Computed values

HSE06 on r2SCAN geometries gives an In atom (bonded to 5 O; 2.57 Å from the defect) at an O vacancy (charge 0; the missing O was bonded to 3 In; nearest metals In at 1.7 Å, In at 1.9 Å, In at 2.6 Å, Ga at 3.4 Å and Ga at 3.5 Å) in amorphous In-Ga oxide (In:Ga = 1:1) (remark: such values missed their lab check, which had only other elements; a learned potential made the glass) a C_Q (e²qQ/h) of ¹¹⁵In of 261 MHz. ωB97X-D3(BJ) gives gaseous BF3(NCMe) (name: (acetonitrile)trifluoroboron) a stockholder (Hirshfeld) charge on B of 0.29 e, a per-atom F Hirshfeld charge of -0.20 e and a Hirshfeld charge on the acetonitrile ligand of 0.31 e. DD-r2SCAN gives Si on Zn's site next to a vacancy of Zn in wurtzite ZnO [P63mc] (in its lowest form at each charge) (remark: not checked against measurements) a charge-state +1 relaxation volume, Fermi level pinned to the valence band edge of 0.0 Å^3, a relaxation volume for q = +1, EF at the CBM of 2.5 Å^3, a slope of defect formation energy vs. (001) biaxial tensile strain, charge state +1, Fermi level at VBM of -33 meV/%, a rate of change of the formation energy with uniaxial-stress tensile strain along [100], q = +1, Fermi energy at the valence band edge, lowest value over orientations of -34 meV/% and a max ∂E_form/∂ε for [100] uniaxial stress, tension positive, maximum taken over orientations, charge state q = +1, εF = VBM of 13 meV/%. B2GP-PLYP-D3(BJ)//ωB97X-D3(BJ) predicts that the gas-phase dissociation W(C6H6)(CO)3 → W(CO)3 + C6H6 (remark: not checked against measurements) has a BDE at 0 K of 3.55 eV. scalar-relativistic MP2 gives a pair of neutral S and Xe atoms in vacuum (pair energy minus the sum of the isolated-atom energies, lowest state found) (remark: not checked against measurements) an interaction energy ΔE_int at 0.4 Å of 2861.9 eV, an interaction energy ΔE_int at 0.45 Å of 2084.2 eV, an interaction energy ΔE_int at 0.5 Å of 1568.1 eV, an interaction energy ΔE_int at 0.6 Å of 935.7 eV, an interaction energy ΔE_int at 0.7 Å of 566.4 eV and an interaction energy ΔE_int at 0.8 Å of 360.3 eV. r2SCAN+rVV10//rev-vdW-DF2 gives the reaction Si(CH3)(OCH(CH2N(CH3)2)(CH3))* → SiOCH(CH2N(CH3)2)(CH3)* + CH3* on Ni(111) (remark: not checked against measurements) a ΔEr (each adsorbed species calculated separately) of 0.25 eV. ωB97X-D3(BJ) predicts that gaseous ZnBrI⁻ (doublet, anion of: bromoiodozinc) has a stockholder (Hirshfeld) charge on Zn of 0.02 e, a stockholder (Hirshfeld) charge on Br of -0.51 e, a stockholder (Hirshfeld) charge on I of -0.51 e, a net Hirshfeld spin population at the Zn site of 0.74, a net Hirshfeld spin population at the Br site of 0.12 and a net Hirshfeld spin population at the I site of 0.15. ωB97X-D3(BJ) gives gaseous WCl3(NH2)⁻ (quartet, anion of: amidotrichlorotungsten) a highest Cl Hirshfeld spin population of 0.14 and a Hirshfeld spin population ρs(amido) of 0.07.